Computed values

With HSE06, we obtain for Al on Zr's site in monoclinic ZrO2 (P21/c) (charge +1, spin 1, about C1 symmetry, nucleus: Zr with 7 O at 2.03 to 2.28 Å, 2.28 Å from the atom with the most spin) (remark: a lower, rearranged state exists; the isotropic part lacks core polarization) a ⁹¹Zr dipolar hyperfine term T (A∥ = a_iso + 2T) of 0.51 MHz.